Simulation summary

| Crystal | Symmetry | Case | Theory | Remark | Result |
|---|---|---|---|---|---|
| Cu$_2$Ga$_2$TeS$_3$ | C2 | Ga-site vacancy (VGa) | HSE06 | - | double acceptor level (-1/-2) above E$_v$ 0.66 eV; double acceptor level (-1/-2) below E$_c$ 1.11 eV; triple acceptor level (-2/-3) above E$_v$ 1.25 eV; triple acceptor level (-2/-3) below E$_c$ 0.52 eV |
| Cu$_2$HfSe$_3$ | C2/m | Br-for-Se substitution (BrSe), on the 4i (0.42, 0, 0.65) site | r2SCAN with HSE06 band edges | - | donor level (+1/0) above E$_v$ 1.21 eV; donor level (+1/0) below E$_c$ 0.06 eV |
| α-molybdenum ditelluride | - | N-for-Te substitution (NTe) | HSE06 | - | ZPL energy for electron capture by the 0 charge state 0.65 eV; Franck–Condon shift for electron capture at charge 0 0.04 eV; PL peak position for radiative electron capture by the 0 charge state 0.61 eV; PL FWHM (300 K, electron capture, initial charge 0) 0.11 eV |
| (111)-oriented B2 MnZn surface | Pm$\bar{3}$m | outermost layer Mn, subsurface Zn and, on the other side, outermost layer Zn, subsurface Mn | r2SCAN | - | mean surface energy γ 1.76 J/m²; tensile surface stress averaged over both faces and all in-plane directions 0.6 N/m |
| m-hafnium oxide | - | W–Sc complex (WHf–ScHf) | HSE06 | - | binding energy (positive if bound) for (Sc$_\text{Hf}$–W$_\text{Hf}$)$^{••}$ formed from Sc$_\text{Hf}^{×}$ + W$_\text{Hf}^{••}$ 0.17 eV; binding energy (positive if bound) for (Sc$_\text{Hf}$–W$_\text{Hf}$)$^{•}$ formed from Sc$_\text{Hf}$′ + W$_\text{Hf}^{••}$ 0.57 eV; binding energy (positive if bound) for (Sc$_\text{Hf}$–W$_\text{Hf}$)$^{×}$ formed from Sc$_\text{Hf}$′ + W$_\text{Hf}^{•}$ 0.32 eV; binding energy (positive if bound) for (Sc$_\text{Hf}$–W$_\text{Hf}$)′ formed from Sc$_\text{Hf}$′ + W$_\text{Hf}^{×}$ 0.07 eV; binding energy (positive if bound) for (Sc$_\text{Hf}$–W$_\text{Hf}$)′′ formed from Sc$_\text{Hf}$′ + W$_\text{Hf}$′ -0.13 eV |
| HfSiO4 | I41/amd | B on Si's site next to F on O's site | r2SCAN | - | metastable acceptor level (0/-1) above E$_v$ 6.08 eV; metastable double acceptor level (-1/-2) above E$_v$ 5.21 eV |
| bixbyite In2O3 | Ia-3 | C on O's site next to F on O's site | HSE06 | C_O–F_O(+7) may not be converged; the host may rearrange around C_O–F_O(+5); C_O–F_O(+5) may not be converged | transition level (+7/+5) above E$_v$ 1.00 eV; transition level (+7/+5) below E$_c$ 1.60 eV |
| K$_2$GeAs$_2$ | Ibam | Sb-for-Ge substitution (SbGe), Δμ at the growth limit of lowest defect ΔH$_f$ | r2SCAN+rVV10 with HSE06 band edges | - | ΔE$_f$(q = +1) with the Fermi energy at the VBM 0.36 eV; ΔE$_f$(q = 0) with the Fermi energy at the VBM 1.05 eV; ΔE$_f$(q = -1) with the Fermi energy at the VBM 2.26 eV |
| Sr$_4$Cu$_2$O$_7$ | P2$_1$/c | Li-for-Sr substitution (LiSr), Wyckoff position 4e at (0.29, 0.22, 0.21) | r2SCAN with HSE06 band edges | - | transition level (+1/-1) above E$_v$ 0.66 eV; transition level (+1/-1) below E$_c$ 1.52 eV |
| La2RhAl3 | P63/mmc | (0001) surface, ending in half a plane of Rh over La | r2SCAN | - | WF 2.2 eV |
| CuAuSe$_4$ | P2$_1$/m | Sb-for-Se substitution (SbSe), 4f (0.1, 0.5, 0.31), growth limit minimizing the defect's ΔH$_f$ | r2SCAN with HSE06 band edges | - | ΔE$_f$(q = 0) with the Fermi energy at the VBM 1.52 eV; ΔE$_f$(q = -1) with the Fermi energy at the VBM 1.59 eV |
| Sr3Ga4O9 | P-1 | Mg on Ga's site, site 2i at 0.39 0.17 0.8 | r2SCAN with HSE06 band edges | further charges may be stable | number of unpaired electrons per defect of charge 0 1; number of unpaired electrons per defect of charge -1 0.00 |